First-principles data

r2SCAN meta-GGA predicts that one Ar atom captured by the Ti monovacancy in tetragonal dititanium nitride (space group P4<sub>2</sub>/mnm) (Ar coordinated by 4 N and 5 Ti) (remark: not checked against measurements) has a ZPE-uncorrected E<sub>bind</sub>(Ar_i–vacancy) with attraction taken as positive of 3.69 eV and a vacancy trapping energy of interstitial argon with zero-point correction (positive when trapping is favorable) of 3.69 eV. r²SCAN + transition-state theory gives interstitial O in amorphous In-Zn oxide (In:Zn = 2:1) (mean over sites) (remark: a learned potential made the glass; not checked against measurements; it may sooner change its charge at most sites; a lower hop is often missed) a log10 of the lowest-barrier hop rate per second, charge -2, spare oxide ion moving on, at 100 °C of 0.1, a log10 of the lowest-barrier hop rate per second, charge -2, spare oxide ion moving on, at 250 °C of 3.8 and a log10 of the lowest-barrier hop rate per second, charge -2, spare oxide ion moving on, at 400 °C of 5.8. HSE06 on r²SCAN geometries gives Pd_Ge at the perfect screw dislocation in cubic germanium (space group Fd-3m) (Burgers vector 1/2⟨110⟩, line along ⟨110⟩, core structure: glide set, reconstructed with a double period, one defect per 16.1 Å of line) (remark: not checked against measurements; an electronic state is unsure) a stable q (core site, E<sub>F</sub> 48% of the way from VBM to CBM) of 0.00 e, a thermodynamically stable defect charge state in bulk, E<sub>F</sub> at 48% of the band gap above the VBM of 0.00 e, a (+1/0) transition level above the bulk valence band maximum for the defect in bulk material of 0.07 eV, a (0/-1) transition level above the bulk valence band maximum for the defect in bulk material of 0.44 eV and a (-1/-2) transition level above the bulk valence band maximum for the defect in bulk material of 0.65 eV. transition-state theory on ωB97M-V//r²SCAN+rVV10 predicts that the reaction O-H* + VO(OiPr)3 → O-VO(OiPr)2* + iPrOH (first ligand exchange) on hydroxylated α-Al2O3(0001), with 15.3 bridging OH per nm² (1.37 nm² cell) (remark: r2SCAN+rVV10 missed its lab check on barriers) has a log10 of the rate coefficient in s⁻¹ for crossing the barrier out of the adsorbed state at 100 °C of -4.1, a log10 of the rate coefficient in s⁻¹ for crossing the barrier out of the adsorbed state at 200 °C of -0.6, a log10 of the rate coefficient in s⁻¹ for crossing the barrier out of the adsorbed state at 300 °C of 1.6 and a log10 of the rate coefficient in s⁻¹ for crossing the barrier out of the adsorbed state at 400 °C of 3.2. r²SCAN+rVV10 gives the reaction O-H* + ZnEt2 → O-ZnEt* + C2H6 (first ligand exchange) on α-cristobalite SiO<sub>2</sub>(101) with 2.4 –OSiMe3 and 2.4 OH per square nanometre (simulation box cross-sectional area: 1.63 nm2) (remark: not checked against measurements) a binding energy of the reactant to the surface (negative if bound) of -0.77 eV, an energy of the separated products relative to the separated reactants of -1.42 eV, a ΔE<sub>rxn</sub> from separated reactants to products still adsorbed on the surface of -1.67 eV and an energy required to desorb the gaseous product of 0.25 eV. r2SCAN meta-GGA gives the Mg-C pair (Mg<sub>Hf</sub>–C<sub>O</sub>) in ferroelectric orthorhombic hafnia (charge +2, at a 3-fold site of O, C1 symmetry, local vibrational mode: the 2nd highest of 3, mainly a stretch of O-C) (remark: its lab check passed, but had no case like this) a harmonic frequency of 1185 cm-1, an ω<sub>harm</sub> (¹²C → ¹³C at the defect's C) of 1155 cm-1 and a harmonic LVM frequency with one ¹⁶O located 1.32 Å from the defect C replaced by ¹⁸O of 1166 cm-1. ωB97M-V/SMD//B3LYP-D4 gives the GeH(GeH<sub>3</sub>)<sub>2</sub>–OH + H<sub>3</sub>PO<sub>4</sub> reaction in water (Ge–O cleavage, cluster model of Ge) (3 added explicit waters, c(etchant) = 1 mol/L, along the associative path) (remark: this method missed its lab check; rough, as its top isn't a saddle) a lg(k/s⁻¹) per bond from Eyring theory at 25 °C and c(etchant) = 1 mol/L of 4.0 and an Eyring log(k<sub>2</sub>/M⁻¹ s⁻¹) per bond at 25 °C and infinite dilution of 4.0. r2SCAN meta-GGA predicts that Bi replacing C (Bi<sub>C</sub>) in hexagonal molybdenum monocarbide (space group P-6m2) (element-rich limits at μ<sub>i</sub> = μ<sub>i</sub>(pure element) or where a vacancy formation energy reaches zero, other compounds neglected) (remark: not checked against measurements) has a heat of solution of bulk bismuth at the Mo-rich limit of 9.66 eV and a heat of solution of bulk bismuth at the C-rich limit of 10.09 eV. RPBE//rev-vdW-DF2 gives Rh(acac)(cod) adsorbed on Rh(111) precovered with 15.9 Zn per nm² (1.57 nm² cell, acac: acetylacetonate, cod: 1,5-cyclooctadiene) (remark: the same calculation in rev-vdW-DF2 missed its lab check on clean surfaces) a binding energy to the surface (negative if bound) of 0.52 eV. LAK on r²SCAN geometries gives an In atom (bonded to 6 O; 3.97 Å from the defect) at an O vacancy holding one H (charge -1; as H on metal; the missing O was bonded to 1 In, 1 Ga and 2 Zn; nearest metals Ga at 1.7 Å, Zn at 1.9 Å, In at 2.1 Å, Zn at 2.2 Å and Zn at 3.4 Å) in amorphous InGaZnO<sub>4</sub> cooled from the melt at 270 K/ps (remark: such values missed their lab check, which had only other elements; a learned potential made the glass; metals trap two of the electrons, and in HSE06 such forms are almost never as stable as charge +1) a ¹¹⁵In nuclear quadrupole coupling constant (C_Q) of -215 MHz. r²SCAN+rVV10 predicts that the etch step (*N)SiF3 + HF(g) + H2O(g) → *NH + H2O(g) + SiF4(g) (HF breaking the last Si-N back bond, with H2O as the proton's relay; once the site has reacted with 2 HF; the site also has a dative bond to *NH2) on β-Si3N4(10-10) with 4.5 NH2 and 4.5 NH per nm² (1.32 nm² cell) (remark: not checked against measurements) has a co-adsorption energy of the two reactant molecules (negative if bound) of -1.57 eV, an energy of the separated products relative to the separated reactants of -0.40 eV, an E(adsorbed products) − E(separated reactants) of -2.00 eV and an energy to remove the two co-adsorbed product molecules to the gas phase of 1.60 eV. r²SCAN ΔSCF on r²SCAN+rVV10 geometries gives an N atom (bonded to 2 H and C, and to Ir of the surface) of intact adsorbed MeNH2 on clean Ir(111) (surface coverage 0.98 nm⁻²) (remark: not checked against measurements) a core-level N 1s binding-energy shift (relative to N bonded to 2 H and C in gaseous MeNH2, after adding the adsorbate-free surface's work function) of 0.41 eV, an initial-state part of the N 1s shift (relative to N bonded to 2 H and C in gaseous MeNH2, after adding the adsorbate-free surface's work function) of 3.81 eV and a final-state (screening) part of the N 1s shift (relative to N bonded to 2 H and C in gaseous MeNH2, after adding the adsorbate-free surface's work function) of -3.40 eV. r2SCAN meta-GGA gives a Zn atom (bonded to 5 O and 1 H; to 5 O without the defect; 1.86 Å from the defect) at an O vacancy holding two H (charge 0; as two H on metals; the missing O was bonded to 3 Ga and 1 Zn; nearest metals Ga at 1.7 Å, Ga at 2.0 Å, Ga at 2.4 Å, Zn at 2.7 Å and Ga at 3.5 Å) in amorphous In-Ga-Zn oxide (In:Ga:Zn = 1:4:1) (remark: such values missed their lab check; a learned potential made the glass) a ⁶⁷Zn NQCC (C_Q) of -29.2 MHz and an electric field gradient asymmetry parameter of 0.76. r²SCAN+rVV10 predicts that a surface Zn atom (bonded to 4 O, and to Cl of the adsorbate; 1.2 Å below the adsorbate-free surface's top heavy atom; one of 2 alike) beside reacted Cl2 (split into Cl (on Zn) and Cl (on O and Zn)) on ZnO(0001) (wurtzite, hydroxylated, 5.6 bridging OH/nm²) (surface coverage 0.92 nm⁻²) (remark: the slab has an unscreened polarization field; other products may be lower) has a d<sub>min</sub>(Zn–O) of 1.99 Å, a distance from Zn to its farthest bonded O neighbor of 2.21 Å and a r(Zn_surf–Cl_ads) of 2.50 Å. HSE06 hybrid DFT predicts that the Zn-Fe pair (Zn<sub>Ga</sub>–Fe<sub>Ga</sub>) in β-gallium(III) oxide (space group C2/m) (charge 0, spin 2, on the Ga site with 4 O at a mean 1.84 Å and the Ga site with 6 O at a mean 2.00 Å, about C1 symmetry, nucleus: O with 1 Fe at 1.75 Å, 1 Zn at 2.03 Å and 1 Ga at 2.05 Å, 1.75 Å from the atom with the most spin) has a ¹⁷O A-tensor eigenvalue of smallest magnitude of 11.5 MHz, a ¹⁷O A-tensor eigenvalue of intermediate magnitude of -12.6 MHz, a largest-magnitude principal value of the ¹⁷O hyperfine tensor of -20.6 MHz and an A<sub>iso</sub>^core(¹⁷O) of 1.51 MHz. rev-vdW-DF2 gives MoCl<sub>5</sub>* → MoCl<sub>4</sub>* + Cl* on Mo(321) with 7.2 × 10¹⁴ Cl atoms/cm² present beforehand (slab area 1.11 × 10⁻¹⁴ cm² per cell) (remark: this method missed its lab check on clean surfaces' barriers; the barrier may be too high, as the path starts above the reactants' lowest state; the layer rearranges into a higher form than its reference, and a lower one may exist; any barrier to entering the layer is left out; no saddle was found on the path) an apparent activation energy along the proposed path, relative to the reactant in the gas phase of -2.67 eV. DFT (PBEsol) gives polar orthorhombic (Pca21) HfO<sub>2</sub> with N on 3.12% of the anion sites and compensating vacancies on 1.56% of the O sites (monodomain (001) film under -2% biaxial epitaxial strain, Hf<sub>32</sub>O<sub>61</sub>N<sub>2</sub> cell, long axis along 1, polarization (relative to fluorite) along 3) (remark: not checked against measurements) an effective thin-film piezoelectric coefficient d<sub>33</sub>,f (substrate-clamped, along the surface normal) of -1.15 pm/V. r²SCAN+rVV10 with HSE06 band edges + a hydrogenic model with r²SCAN's band mass gives La on Pb's site in galena (PbS) (space group Fm-3m) (in the growth that favours it most, with chemical potentials relative to the elements of -4.32 eV for La and 0 eV for Pb) (remark: not checked against measurements) a defect formation energy of the 0 charge state for E<sub>F</sub> at the valence band edge of 0.31 eV. PBEsol ΔSCF on r²SCAN+rVV10 geometries gives a Si atom (bonded to 3 H and N, and to 3 Co of the surface; one of 2 alike) of intact adsorbed trisilylamine on clean Co(0001) (surface coverage 1.19 nm⁻²) (remark: its lab check passed, but had no case like this; at best metastable, as a reacted form is lower) a BE(Si 2p3/2) relative to the Fermi edge with single-line experimental calibration of 100.41 eV. HSE06 hybrid DFT gives a C dangling bond (backed by three C, a C on a Si site of the top layer) with added O near the interface of SiO2 on the polar faces of 4H-SiC (model 4) (1.1 Å into the 4H-SiC from interface 1, the Si face, (0001), of 4H-SiC against SiO2) (remark: one site in one model; shallow levels aren't counted; a lower structure may be missing; the passivant also bonds to other atoms; the defect moves or rebonds away from this site; its depth differs with its charge) a stable charge state at the VBM of 4H-SiC of 1 e and an equilibrium defect charge with E<sub>F</sub> aligned to the bottom of the conduction band of 4H-SiC of -1 e. harmonic transition-state theory on r²SCAN+rVV10//rev-vdW-DF2 predicts that MoCl* → Mo* + Cl* on Si-terminated Mo<sub>3</sub>Si(110) with 5.9 Si/nm² preadsorbed (slab area 1.35 × 10⁻¹⁴ cm² per cell) (remark: the same calculation in rev-vdW-DF2 missed its lab check on clean surfaces' barriers; the surface itself rearranges) has a 200 °C forward rate constant, log10(k/s⁻¹) of 6.9, a 300 °C forward rate constant, log10(k/s⁻¹) of 7.9 and a 400 °C forward rate constant, log10(k/s⁻¹) of 8.7. rev-vdW-DF2 predicts that outward diffusion of C at the Al/Ru-terminated RuAl(110) surface (1.3 C atoms/nm², from its most stable site 2.15 to 4.3 Å deep to that up to 2.15 Å deep) (remark: not checked against measurements) has an E<sub>a</sub> (overall, without ZPE) of 1.34 eV, a ZPE(TS) − ZPE(IS) of -0.03 eV and a pre-exponential factor at 300 °C of 9.7e+12 s⁻¹. r2SCAN meta-GGA gives P at the fcc Cu Σ9 (114)[1-10] symmetric tilt GB (ground-state solute position, one solute per 1.08 nm² of boundary) a closest P-Cu separation at the solute atom of 2.37 Å, a Bader charge of the P solute of -0.55 e and a P solute Voronoi volume of 11.3 Å^3. ωB97M-V/SMD//B3LYP-D4 gives the aqueous cleavage of the Si-O bond of Si((CH2)3NH2)(OH)2-OSiH3 (a cluster model of a low-k film or a silane's monolayer) by H3PO4 (3 further explicit waters, etchant at 1 mol/L, associative path) (remark: this method missed its lab check) a G<sub>rel</sub> of the reactant complex (RC) at 25 °C, with the infinitely separated reactants set to zero of -22.3 kJ mol⁻¹, a ΔG(INT) vs. separated reactants (adduct, 25 °C) of 11.7 kJ mol⁻¹, a ΔG(separated reactants → TS2) for Si–O bond cleavage with transfer of hydrogen at 25 °C of 32.1 kJ mol⁻¹ and a relative Gibbs energy of the post-reaction complex (25 °C, separated reactants as zero) of -23.7 kJ mol⁻¹. rev-vdW-DF2 gives CH<sub>3</sub>CHCH<sub>2</sub> adsorbed on the Al/Cu-terminated (101) surface of θ-CuAl<sub>2</sub> a change in zero-point vibrational energy (ZPVE) upon adsorption of 0 eV, a q<sub>Bader</sub>(ads) of -1.28 e, an adsorption-induced work function change at a coverage of one adsorbate per 1.41 nm² of -0.08 eV and a top harmonic vibrational frequency of the adsorbed species of 2965 cm-1. r²SCAN+rVV10 gives the reaction Ti-O + NH3 → Ti-NH2 + H-O of one molecule with one Ti-O bond in amorphous TiSi2O6 (at one 1.79 Å bond picked as typical, with the attacked Ti bonded to 4 O, and the leaving O to 1 Si and 1 Ti at an angle of 129° to the bond, with the molecule beside it, before it reacts) (remark: a learned potential made the glass; other bonds change too) a Ti···O separation of the attacked centre and the leaving atom of 1.82 Å, an interatomic distance from the attacked Ti center to the N of the reacting molecule of 3.96 Å, a distance between the N of the molecule and the transferred H of 1.02 Å and an interatomic distance between the departing O and the migrating H of 3.68 Å. PBE0-D3(BJ)//ωB97X-D3(BJ) predicts that the gas-phase abstraction Ti(N(CH3)2)2Cl2 + H → Ti(CH3NCH2)(N(CH3)2)Cl2 + H2 (remark: the same calculation in ωB97M-V missed its lab check on transition metals' reaction enthalpies) has a reaction enthalpy ΔH<sub>r</sub> (298 K) of -90.9 kJ mol⁻¹. rev-vdW-DF2 gives CH<sub>3</sub>CH<sub>2</sub>OH* → CH<sub>3</sub>CH<sub>2</sub>O* + H*, Ru(0001), 3.1 Me-amd nm⁻² precoverage (1.59 nm² cell, Me-amd: N,N'-dimethylacetamidinate) (remark: this method missed its lab check on clean surfaces' barriers; it binds differently on the clean surface; the clean surface's cell may differ in width) a transition-state energy relative to that on the clean surface, both referenced to the gas phase of 0.39 eV. r²SCAN+rVV10 gives an isolated slab with 8 metal-atom layers built from bulk P21/c Hf<sub>0.5</sub>Zr<sub>0.5</sub>O<sub>2</sub> in the (101) orientation (alternating planes of hafnium and zirconium, uptake of 3 H<sub>2</sub>O per 41 Å² cell on each face) (remark: not checked against measurements) an avg. bond length of surface O (CN = 3) of 2.09 Å, a mean Bader charge of 3-coordinate oxygen at the surface of -1.30 e, an average bond length d<sub>avg</sub> between surface OH and its 1 coordinating cation of 2.07 Å, an avg. OH Bader charge (at the surface, bound to 1 cation) of -0.69 e, a mean metal–ligand bond length of surface OH species attached to 2 metal centres of 2.16 Å and an average Bader charge of surface OH bonded to 2 cations of -0.69 e. ωB97X-D3(BJ) gives the formation of CrO(SiH<sub>2</sub>ClO)Cl<sub>3</sub> from CrO<sub>2</sub>Cl<sub>2</sub> and SiH<sub>2</sub>Cl<sub>2</sub> via gas-phase addition a r_Si–Cl (broken bond, product geometry) of 3.29 Å, a Si-Cl Mayer BO (cleaved bond, product) of 0.04, a new Cr–Cl bond length in the product of 2.24 Å, a Mayer bond order of the new Cr-Cl bond in the product of 1.02, a new Si–O bond length in the product of 1.68 Å and a Mayer bond order of the new Si-O bond in the product of 0.94. detailed balance with unit sticking on rev-vdW-DF2 predicts that HN(CH<sub>3</sub>)<sub>2</sub>(ads) on NiAl(100) with Al termination (remark: this method missed its lab check on binding energies) has a log₁₀ of the desorption rate coefficient in s⁻¹ at 200 °C of 3.0, a log₁₀ of the desorption rate coefficient in s⁻¹ at 300 °C of 5.4 and a log₁₀ of the desorption rate coefficient in s⁻¹ at 400 °C of 7.1. r2SCAN meta-GGA gives La replacing Sn (La<sub>Sn</sub>) in tetragonal zinc orthostannate (space group P4<sub>1</sub>22) a nearest-neighbour La–O distance, charge state 0 of 2.24 Å, a La off-site displacement, q = 0 of 0.33 Å, a nearest-neighbour La–O distance, charge state -1 of 2.26 Å and a La off-site displacement, q = -1 of 0.28 Å.